Relaxed structures from a DFT study of Pt on C's site in C (Fd-3m)

They can include metastable forms and reference structures, such as a clean host or a free molecule. Learned potentials proposed many of the starting structures, and made any amorphous part.

A periodic cell (C255Pt, charge +1, net moment 1 μB), relaxed in HSE06:
256
Lattice="-7.0907 7.0907 7.0907 7.0907 -7.0907 7.0907 7.0907 7.0907 -7.0907" pbc="T T T"
C 6.2 6.204 -6.2
C 7.084 5.322 -5.317
C 5.316 7.091 -5.314
C 6.201 4.432 -4.432
C 4.431 6.204 -4.429
C 3.547 3.545 -3.545
C 7.085 3.546 -3.547
C 5.316 5.318 -3.546
C 3.548 7.094 -3.544
C 2.664 2.661 -2.657
C 9.729 2.662 -2.655
C 4.432 4.431 -2.66
C 7.97 4.434 -2.662
C 2.666 6.212 -2.658
C 6.203 6.204 -2.662
C 4.432 7.978 -2.66
C 2.659 9.748 -2.66
C 3.547 1.773 -1.772
C 7.085 1.771 -1.771
C 5.318 3.538 -1.78
C 8.854 3.547 -1.77
C 1.786 3.553 -1.765
C 3.548 5.32 -1.774
C 7.089 5.314 -1.78
C 1.774 7.095 -1.772
C 5.318 7.089 -1.777
C 3.545 8.864 -1.775
C 10.584 1.768 -1.721
C 2.662 0.889 -0.885
C 6.201 0.886 -0.885
C 0.916 2.669 -0.853
C 4.432 2.657 -0.887
C 7.97 2.655 -0.883
C 2.666 4.437 -0.881
C 6.204 4.416 -0.901
C 0.891 6.215 -0.88
C 4.434 6.2 -0.893
C 2.657 7.98 -0.889
C 9.709 0.882 -0.846
C -0.002 0.001 0.005
C 3.545 0.004 -0.002
C 7.084 0 0.004
C 10.625 -0.006 0.018
C 1.785 1.775 0.015
C 5.316 1.772 0
C 8.843 1.771 0.02
C 3.548 3.544 0.002
C 7.089 3.538 -0.004
C 0.006 3.556 0.018
C 1.775 5.322 0.004
C 5.32 5.291 -0.027
C -0.001 7.096 0.004
C 3.545 7.09 -0.004
C 1.758 8.866 -0.013
C 6.213 6.151 0.833
C 2.652 -0.876 0.882
C 6.2 -0.882 0.886
C 9.743 -0.891 0.897
C 0.886 0.89 0.891
C 4.431 0.888 0.887
C 7.965 0.885 0.898
C 11.518 0.884 0.895
C -0.885 2.663 0.895
C 2.666 2.66 0.895
C 6.203 2.656 0.886
C 9.747 2.655 0.893
C 0.891 4.438 0.897
C 4.434 4.425 0.883
C 7.984 4.417 0.879
C -0.886 6.216 0.898
C 2.661 6.207 0.889
C 0.882 7.981 0.886
C 4.436 7.976 0.872
C 2.626 9.76 0.857
C 0.876 11.529 0.882
C 5.337 7.026 1.708
C 3.503 8.878 1.741
C 3.534 -1.755 1.767
C 7.089 -1.768 1.774
C 10.635 -1.775 1.778
C 1.768 0.006 1.773
C 5.316 0.004 1.773
C 8.859 0 1.779
C -0.001 1.774 1.777
C 3.548 1.774 1.776
C 7.085 1.771 1.778
C 10.635 1.771 1.778
C -1.772 3.546 1.778
C 1.774 3.546 1.778
C 5.318 3.541 1.772
C 8.867 3.538 1.774
C -0.001 5.322 1.779
C 3.545 5.314 1.773
C 7.103 5.292 1.76
C -1.772 7.096 1.778
C 1.767 7.092 1.774
C -0.004 8.865 1.773
C -1.774 10.633 1.776
C 1.755 10.647 1.767
C 9.753 -2.658 2.662
C 2.619 -2.619 2.655
C 6.199 -2.642 2.664
C 0.875 -0.875 2.658
C 4.427 -0.878 2.657
C 7.977 -0.882 2.663
C -0.889 0.888 2.661
C 2.658 0.889 2.659
C 6.202 0.888 2.661
C 9.749 0.886 2.663
C -2.656 2.656 2.662
C 0.886 2.66 2.662
C 4.433 2.658 2.66
C 7.977 2.656 2.66
C -0.887 4.432 2.663
C 2.657 4.428 2.662
C 6.208 4.422 2.655
C -2.656 6.204 2.66
C 0.882 6.204 2.663
C 4.436 6.19 2.659
C -0.888 7.979 2.661
C 2.641 7.981 2.664
C -2.658 9.748 2.66
C 0.877 9.753 2.657
C 3.494 -3.494 3.541
C 1.752 -1.753 3.544
C 5.315 -1.76 3.548
C 8.876 -1.758 3.548
C -0.006 0.005 3.544
C 3.544 0.005 3.544
C 7.09 0.004 3.547
C -1.773 1.772 3.546
C 1.772 1.774 3.545
C 5.318 1.773 3.545
C 8.863 1.772 3.547
C -3.539 3.538 3.546
C -0.004 3.543 3.547
C 3.545 3.543 3.546
C 7.092 3.541 3.545
C -1.773 5.318 3.547
C 1.758 5.305 3.548
C 5.319 5.308 3.544
C -3.541 7.089 3.545
C -0.004 7.091 3.547
C -1.774 8.863 3.545
C 1.76 8.866 3.548
C 7.122 -3.503 3.561
C 3.503 7.058 3.561
C 4.428 -2.639 4.435
C 8.007 -2.627 4.442
C 2.656 -0.88 4.428
C 6.206 -0.878 4.436
C 0.886 0.887 4.429
C 4.434 0.889 4.429
C 7.976 0.888 4.433
C -0.888 2.658 4.431
C 2.659 2.658 4.431
C 6.203 2.658 4.431
C -2.658 4.431 4.431
C 0.878 4.424 4.433
C 4.429 4.426 4.434
C 7.98 4.425 4.429
C -4.426 6.201 4.429
C -0.889 6.204 4.433
C 2.626 6.174 4.442
C 6.204 6.19 4.427
C -2.658 7.978 4.431
C 0.877 7.975 4.436
C -0.889 9.746 4.429
C 6.331 -4.259 4.605
C 4.258 7.85 4.605
C 3.543 -1.764 5.32
C 7.096 -1.755 5.329
C 1.777 0.001 5.311
C 5.319 0.005 5.319
C 0.001 1.772 5.314
C 3.552 1.773 5.311
C 7.087 1.774 5.316
C -1.773 3.545 5.316
C 1.77 3.542 5.317
C 5.317 3.543 5.319
C 8.861 3.544 5.315
C -3.544 5.32 5.315
C -0.005 5.316 5.319
C 3.537 5.304 5.326
C 7.091 5.314 5.319
C -5.314 7.09 5.319
C -1.774 7.094 5.316
C 1.755 7.085 5.329
C 7.122 -5.303 5.361
C 5.322 -3.494 5.37
C 5.302 7.058 5.361
C 6.199 -6.2 6.222
C 4.428 -4.429 6.225
C 2.659 -2.66 6.204
C 6.209 -2.619 6.245
C 0.893 -0.894 6.19
C 4.435 -0.88 6.207
C -0.883 0.882 6.195
C 2.674 0.886 6.189
C 6.204 0.889 6.205
C -2.662 2.661 6.199
C 0.89 2.656 6.198
C 4.433 2.658 6.204
C 7.969 2.66 6.197
C -4.437 4.437 6.197
C -0.89 4.433 6.201
C 2.654 4.424 6.21
C 6.201 4.428 6.206
C -2.66 6.212 6.198
C 0.876 6.199 6.211
C 4.421 6.174 6.237
C 5.315 -5.315 7.104
C 3.543 -3.543 7.1
C 1.777 -1.777 7.087
C 5.32 -1.753 7.111
C 0.012 -0.013 7.065
C 3.552 0.001 7.087
C -1.772 1.771 7.081
C 1.799 1.77 7.064
C 5.318 1.774 7.091
C 0 3.546 7.086
C 3.546 3.542 7.093
C 7.086 3.546 7.089
C -3.554 3.553 7.077
C -5.323 5.322 7.088
C -1.776 5.332 7.078
C 1.768 5.315 7.095
C 5.315 5.305 7.106
C 0.939 0.877 7.924
C -2.67 4.464 7.947
C 4.435 -2.657 7.984
C 2.673 -0.894 7.97
C 4.434 0.887 7.977
C -0.886 2.654 7.963
C 2.665 2.656 7.974
C 6.202 2.66 7.977
C 0.883 4.429 7.98
C 4.43 4.424 7.985
C 0.065 1.753 8.798
C -1.788 3.587 8.831
C 3.552 -1.777 8.865
C 1.798 -0.013 8.851
C 3.549 1.772 8.862
C 1.777 3.546 8.863
C -0.637 0.637 9.5
C -2.832 2.831 9.622
C 0.939 -0.94 9.741
C 2.668 0.882 9.746
C 0.901 2.654 9.749
C 2.674 -2.674 9.75
C 1.799 -1.8 10.634
C 0.064 -0.065 10.616
Pt -1.708 1.707 10.571
C 1.782 1.771 10.635
C 0.901 0.886 11.517
C 0.883 -0.884 13.293

A periodic cell (C255Pt, net moment 2 μB), relaxed in r2SCAN:
256
Lattice="-7.1195 7.1195 7.1195 7.1195 -7.1195 7.1195 7.1195 7.1195 -7.1195" pbc="T T T"
C 6.226 6.226 -6.222
C 7.114 5.342 -5.338
C 5.339 7.118 -5.335
C 6.227 4.449 -4.448
C 4.451 6.23 -4.446
C 3.564 3.561 -3.557
C 7.116 3.56 -3.56
C 5.34 5.34 -3.558
C 3.566 7.126 -3.558
C 2.679 2.674 -2.665
C 4.453 4.45 -2.669
C 8.005 4.451 -2.673
C 2.684 6.244 -2.67
C 6.229 6.23 -2.671
C 4.452 8.013 -2.671
C 3.564 1.782 -1.778
C 7.116 1.779 -1.779
C 1.803 3.571 -1.768
C 5.341 3.557 -1.782
C 8.897 3.557 -1.782
C 3.567 5.345 -1.779
C 7.119 5.337 -1.783
C 1.784 7.126 -1.781
C 5.341 7.12 -1.782
C 3.558 8.901 -1.784
C 10.634 1.751 -1.734
C 2.676 0.894 -0.886
C 6.227 0.891 -0.89
C 9.75 0.88 -0.851
C 4.453 2.67 -0.889
C 8.005 2.666 -0.888
C 6.23 4.442 -0.897
C 2.682 4.456 -0.883
C 0.896 6.241 -0.884
C 4.452 6.229 -0.894
C 2.666 8.014 -0.896
C 0.939 2.674 -0.842
C -0.001 0 0.006
C 3.561 0.007 -0.004
C 7.114 0.001 0.003
C 10.67 -0.013 0.021
C 1.805 1.784 0.026
C 5.34 1.781 0.001
C 8.88 1.775 0.019
C 0.013 3.568 0.021
C 3.567 3.56 0.006
C 7.119 3.556 -0.002
C 1.784 5.344 0.005
C 5.342 5.326 -0.013
C -0.002 7.125 0.003
C 3.559 7.121 -0.005
C 1.754 8.904 -0.025
C 2.622 9.793 0.841
C 2.664 -0.879 0.884
C 6.226 -0.883 0.887
C 9.784 -0.896 0.902
C 0.893 0.893 0.897
C 4.451 0.893 0.891
C 7.999 0.89 0.901
C 11.567 0.886 0.898
C -0.887 2.672 0.898
C 2.684 2.669 0.905
C 6.229 2.668 0.891
C 9.787 2.667 0.894
C 4.452 4.446 0.89
C 8.013 4.442 0.886
C 0.896 4.455 0.902
C -0.891 6.24 0.901
C 2.671 6.232 0.893
C 6.233 6.2 0.861
C 0.883 8.012 0.887
C 4.445 8.014 0.874
C 0.878 11.574 0.884
C 5.35 7.085 1.746
C 3.505 8.922 1.72
C 3.551 -1.76 1.767
C 7.119 -1.774 1.78
C 10.68 -1.784 1.787
C 1.776 0.005 1.781
C 5.339 0.004 1.779
C 8.896 0.001 1.786
C 0 1.78 1.784
C 3.566 1.781 1.787
C 7.114 1.779 1.785
C 10.679 1.779 1.783
C -1.78 3.56 1.783
C 1.784 3.558 1.787
C 5.341 3.557 1.781
C 8.901 3.556 1.78
C -0.002 5.342 1.786
C 3.559 5.334 1.782
C 7.125 5.326 1.774
C -1.78 7.124 1.785
C 1.774 7.119 1.78
C -0.004 8.9 1.779
C -1.782 10.672 1.787
C 1.759 10.687 1.767
C 6.23 -2.655 2.67
C 9.796 -2.666 2.675
C 2.631 -2.632 2.66
C 0.879 -0.88 2.671
C 4.447 -0.883 2.666
C 8.013 -0.883 2.673
C -0.892 0.892 2.672
C 2.67 0.892 2.672
C 6.227 0.892 2.672
C 9.79 0.891 2.672
C -2.669 2.669 2.671
C 0.889 2.668 2.673
C 4.452 2.668 2.673
C 8.008 2.668 2.67
C -0.892 4.449 2.672
C 2.666 4.443 2.675
C 6.23 4.443 2.669
C -2.669 6.23 2.67
C 0.883 6.226 2.673
C 4.445 6.213 2.675
C -0.892 8.011 2.672
C 2.654 8.009 2.67
C -2.668 9.787 2.673
C 0.882 9.791 2.666
C 3.514 -3.515 3.531
C 7.179 -3.506 3.583
C 1.761 -1.762 3.556
C 5.342 -1.772 3.557
C 8.924 -1.755 3.565
C -0.005 0.004 3.559
C 3.559 0.002 3.559
C 7.12 0.004 3.561
C -1.781 1.78 3.56
C 1.779 1.779 3.561
C 5.339 1.78 3.561
C 8.899 1.781 3.559
C -3.557 3.557 3.558
C -0.007 3.553 3.562
C 3.558 3.555 3.562
C 7.118 3.557 3.559
C -1.781 5.34 3.559
C 1.754 5.314 3.565
C 5.337 5.33 3.562
C -3.558 7.12 3.559
C -0.004 7.118 3.561
C 3.505 7.059 3.583
C -1.78 8.9 3.561
C 1.771 8.896 3.557
C 4.455 -2.658 4.444
C 2.668 -0.886 4.447
C 0.889 0.89 4.449
C 4.45 0.891 4.449
C 8.009 0.893 4.449
C -0.894 2.667 4.448
C 6.226 2.668 4.448
C 9.788 2.67 4.447
C 0.875 4.435 4.45
C 8.009 4.446 4.447
C -2.671 4.45 4.447
C -4.446 6.229 4.447
C -0.893 6.23 4.449
C -2.668 8.013 4.448
C -0.891 9.788 4.449
C 2.658 9.783 4.444
C 8.058 -2.622 4.454
C 6.233 -0.883 4.452
C 2.669 2.666 4.451
C 4.445 4.44 4.454
C 2.622 6.18 4.454
C 6.224 6.213 4.454
C 0.882 8.005 4.452
C 6.458 -4.259 4.641
C 4.259 7.78 4.641
C 3.562 -1.778 5.338
C 7.132 -1.76 5.349
C 1.782 0 5.336
C 5.34 0.003 5.34
C -0.001 1.778 5.337
C 3.562 1.778 5.337
C 7.112 1.781 5.333
C -1.783 3.561 5.335
C 1.774 3.552 5.341
C 5.337 3.555 5.341
C 8.894 3.56 5.332
C -3.561 5.345 5.332
C -0.007 5.335 5.339
C 7.117 5.334 5.34
C -5.335 7.121 5.34
C -1.782 7.126 5.333
C 1.759 7.106 5.348
C 7.179 -5.317 5.395
C 5.368 -3.515 5.385
C 3.548 5.316 5.352
C 5.317 7.059 5.395
C 6.23 -6.23 6.245
C 4.455 -4.456 6.242
C 2.673 -2.674 6.226
C 0.894 -0.894 6.222
C 4.452 -0.886 6.231
C -0.889 0.888 6.224
C 2.677 0.889 6.222
C 6.228 0.892 6.229
C -2.674 2.674 6.22
C 0.89 2.666 6.226
C 4.449 2.666 6.231
C 7.995 2.669 6.216
C 2.663 4.436 6.237
C 6.225 4.443 6.234
C -4.457 4.456 6.217
C -0.895 4.453 6.223
C -2.67 6.244 6.216
C 0.878 6.223 6.235
C 6.239 -2.631 6.269
C 4.445 6.18 6.278
C 5.342 -5.342 7.128
C 3.562 -3.562 7.122
C 1.783 -1.784 7.116
C 5.344 -1.761 7.139
C 0.006 -0.007 7.106
C 3.563 0 7.117
C -1.782 1.781 7.11
C 1.793 1.777 7.106
C 5.338 1.779 7.12
C -3.572 3.571 7.096
C -0.002 3.56 7.115
C 3.559 3.552 7.125
C 7.112 3.558 7.116
C -5.345 5.344 7.115
C 1.775 5.334 7.125
C 5.335 5.314 7.145
C -1.785 5.364 7.094
C 4.452 -2.668 8.014
C 2.677 -0.894 8.006
C 0.919 0.886 7.98
C 4.451 0.89 8.01
C -0.895 2.673 7.994
C 2.673 2.666 8.01
C 6.226 2.668 8.01
C 0.887 4.448 8.012
C 4.45 4.435 8.024
C -2.674 4.497 7.96
C -1.803 3.614 8.839
C 3.563 -1.783 8.9
C 1.793 -0.007 8.893
C 0.034 1.769 8.865
C 3.562 1.778 8.9
C 1.784 3.56 8.901
C -2.86 2.859 9.561
C -0.752 0.751 9.65
C 2.677 -2.677 9.789
C 0.919 -0.919 9.786
C 2.675 0.888 9.788
C 0.905 2.673 9.795
C 1.793 -1.793 10.677
C 0.033 -0.034 10.669
Pt -1.822 1.822 10.722
C 1.789 1.781 10.681
C 0.905 0.895 11.573
C 0.887 -0.888 13.348

A periodic cell (C255Pt, net moment 2 μB), relaxed in HSE06:
256
Lattice="-7.0907 7.0907 7.0907 7.0907 -7.0907 7.0907 7.0907 7.0907 -7.0907" pbc="T T T"
C 6.201 6.2 -6.198
C 7.085 5.321 -5.317
C 5.317 7.09 -5.314
C 6.202 4.431 -4.43
C 4.433 6.205 -4.429
C 3.549 3.546 -3.543
C 7.088 3.545 -3.546
C 5.319 5.318 -3.544
C 3.552 7.098 -3.544
C 2.668 2.663 -2.655
C 4.435 4.432 -2.658
C 7.973 4.433 -2.662
C 2.673 6.219 -2.659
C 6.204 6.205 -2.66
C 4.434 7.98 -2.661
C 3.549 1.775 -1.772
C 7.088 1.772 -1.773
C 5.32 3.542 -1.775
C 8.861 3.543 -1.775
C 1.795 3.556 -1.761
C 3.552 5.323 -1.772
C 7.09 5.315 -1.776
C 1.776 7.097 -1.774
C 5.319 7.091 -1.775
C 3.544 8.865 -1.777
C 10.59 1.744 -1.727
C 2.665 0.89 -0.883
C 6.202 0.888 -0.887
C 4.435 2.659 -0.885
C 7.973 2.656 -0.885
C 2.672 4.438 -0.88
C 6.205 4.424 -0.894
C 0.892 6.215 -0.881
C 4.434 6.204 -0.89
C 2.655 7.981 -0.893
C 9.711 0.876 -0.848
C 0.935 2.663 -0.838
C 0 -0.001 0.006
C 3.547 0.006 -0.004
C 7.085 0.001 0.003
C 10.628 -0.013 0.02
C 1.798 1.776 0.026
C 5.319 1.773 0
C 8.844 1.768 0.019
C 3.552 3.546 0.005
C 7.09 3.542 -0.002
C 0.012 3.553 0.02
C 1.777 5.322 0.004
C 5.32 5.304 -0.013
C -0.002 7.096 0.003
C 3.544 7.092 -0.005
C 1.747 8.867 -0.026
C 2.611 9.753 0.837
C 2.653 -0.875 0.88
C 6.201 -0.88 0.883
C 9.744 -0.893 0.898
C 0.89 0.889 0.893
C 4.433 0.889 0.887
C 7.966 0.886 0.897
C 11.52 0.882 0.893
C -0.883 2.661 0.893
C 2.673 2.659 0.901
C 6.204 2.658 0.887
C 9.748 2.656 0.89
C 0.892 4.437 0.898
C 4.434 4.428 0.886
C 7.981 4.424 0.882
C -0.887 6.215 0.897
C 2.66 6.206 0.889
C 6.207 6.176 0.858
C 0.879 7.98 0.883
C 4.427 7.981 0.871
C 0.875 11.527 0.88
C 5.326 7.057 1.739
C 3.489 8.884 1.711
C 3.537 -1.753 1.76
C 7.091 -1.767 1.772
C 10.637 -1.777 1.779
C 1.77 0.005 1.774
C 5.317 0.003 1.772
C 8.86 0.001 1.778
C 0 1.773 1.776
C 3.552 1.774 1.78
C 7.086 1.772 1.777
C 10.636 1.772 1.775
C -1.772 3.545 1.775
C 1.776 3.544 1.779
C 5.319 3.543 1.773
C 8.865 3.542 1.773
C -0.002 5.321 1.778
C 3.544 5.313 1.774
C 7.096 5.305 1.767
C -1.773 7.095 1.777
C 1.766 7.09 1.772
C -0.004 8.864 1.772
C -1.774 10.629 1.78
C 1.753 10.644 1.76
C 2.62 -2.621 2.649
C 9.756 -2.656 2.663
C 6.205 -2.645 2.658
C 0.876 -0.876 2.659
C 4.429 -0.88 2.655
C 7.98 -0.88 2.662
C -0.889 0.888 2.661
C 2.659 0.888 2.661
C 6.202 0.888 2.661
C 9.75 0.888 2.661
C -2.658 2.658 2.66
C 0.885 2.657 2.662
C 4.434 2.657 2.662
C 7.976 2.658 2.659
C -0.888 4.431 2.661
C 2.655 4.425 2.663
C 6.205 4.426 2.658
C -2.658 6.205 2.659
C 0.879 6.2 2.662
C 4.427 6.189 2.664
C -0.889 7.979 2.661
C 2.645 7.976 2.658
C -2.658 9.747 2.662
C 0.879 9.752 2.655
C 3.5 -3.5 3.517
C 1.754 -1.754 3.541
C 5.32 -1.765 3.543
C 8.889 -1.747 3.549
C -0.005 0.005 3.545
C 3.545 0.002 3.545
C 7.091 0.003 3.546
C -1.774 1.773 3.545
C 1.772 1.772 3.546
C 5.317 1.772 3.546
C 8.863 1.773 3.545
C -3.543 3.542 3.544
C -0.007 3.538 3.547
C 3.544 3.541 3.548
C 7.09 3.543 3.544
C -1.774 5.318 3.545
C 1.747 5.292 3.549
C 5.316 5.308 3.547
C -3.543 7.091 3.544
C -0.004 7.09 3.546
C -1.773 8.864 3.546
C 1.764 8.86 3.543
C 7.152 -3.49 3.566
C 3.489 7.029 3.566
C 4.437 -2.649 4.426
C 8.026 -2.611 4.436
C 2.657 -0.883 4.429
C 6.208 -0.88 4.434
C 0.885 0.886 4.431
C 4.432 0.887 4.431
C 7.976 0.889 4.43
C -0.89 2.656 4.43
C 2.658 2.656 4.432
C 6.201 2.657 4.429
C 9.749 2.659 4.428
C -2.66 4.432 4.428
C 0.871 4.417 4.432
C 4.427 4.423 4.436
C 7.977 4.428 4.429
C -4.428 6.204 4.429
C -0.889 6.205 4.43
C 2.611 6.155 4.436
C 6.199 6.189 4.436
C -2.658 7.98 4.429
C 0.879 7.973 4.434
C -0.887 9.749 4.431
C 2.648 9.743 4.426
C 6.434 -4.242 4.622
C 4.241 7.746 4.622
C 3.547 -1.771 5.316
C 7.103 -1.753 5.326
C 1.775 0 5.315
C 5.318 0.002 5.318
C -0.001 1.771 5.316
C 3.548 1.771 5.315
C 7.083 1.774 5.311
C -1.775 3.546 5.314
C 1.767 3.538 5.318
C 5.316 3.541 5.319
C 8.858 3.546 5.311
C -3.546 5.323 5.311
C -0.007 5.314 5.317
C 3.534 5.295 5.329
C 7.089 5.313 5.319
C -5.313 7.092 5.319
C -1.774 7.098 5.311
C 1.753 7.078 5.326
C 7.152 -5.298 5.374
C 5.346 -3.5 5.364
C 5.297 7.029 5.374
C 6.205 -6.206 6.219
C 4.437 -4.438 6.215
C 2.662 -2.663 6.201
C 6.214 -2.621 6.243
C 0.89 -0.891 6.197
C 4.434 -0.883 6.206
C -0.886 0.885 6.199
C 2.666 0.885 6.197
C 6.202 0.888 6.204
C -2.663 2.663 6.196
C 0.886 2.656 6.201
C 4.431 2.656 6.205
C 7.962 2.659 6.19
C -4.439 4.438 6.192
C -0.891 4.435 6.198
C 2.652 4.419 6.211
C 6.2 4.425 6.208
C -2.659 6.219 6.19
C 0.875 6.198 6.21
C 4.427 6.155 6.252
C 5.32 -5.321 7.099
C 3.547 -3.548 7.092
C 1.776 -1.777 7.087
C 5.322 -1.754 7.109
C 0.005 -0.006 7.078
C 3.548 0 7.088
C -1.775 1.774 7.081
C 1.786 1.77 7.077
C 5.317 1.772 7.091
C -0.002 3.546 7.085
C 3.545 3.538 7.096
C 7.084 3.544 7.087
C -3.557 3.556 7.068
C -5.323 5.322 7.086
C -1.777 5.343 7.065
C 1.768 5.313 7.095
C 5.314 5.292 7.116
C 0.914 0.883 7.949
C -2.663 4.479 7.928
C 4.434 -2.658 7.981
C 2.666 -0.891 7.973
C 4.432 0.886 7.978
C -0.891 2.663 7.962
C 2.662 2.656 7.977
C 6.201 2.657 7.978
C 0.884 4.43 7.979
C 4.431 4.417 7.992
C 0.033 1.764 8.83
C -1.794 3.601 8.802
C 3.548 -1.775 8.864
C 1.785 -0.006 8.858
C 3.547 1.771 8.864
C 1.778 3.546 8.865
C -2.849 2.849 9.519
C -0.75 0.75 9.613
C 2.666 -2.666 9.749
C 0.914 -0.915 9.746
C 2.664 0.885 9.749
C 0.901 2.663 9.754
C 1.786 -1.786 10.634
C 0.033 -0.034 10.627
C 1.782 1.774 10.638
Pt -1.818 1.817 10.681
C 0.901 0.891 11.527
C 0.884 -0.884 13.293
